Crystal  Theory  Remark  Rate per path of hopping in the easiest direction (25 °C) [s⁻¹]  Rate per path of hopping in the easiest direction (100 °C) [s⁻¹]  Rate per path of hopping in the easiest direction (250 °C) [s⁻¹]  Rate per path of hopping in the easiest direction (400 °C) [s⁻¹]
a single Hf adatom on Rh(100)  transition-state theory on r²SCAN+rVV10  this method missed its lab check on barriers; the program warned about an electronic state  1.7e-05  0.044  350  50000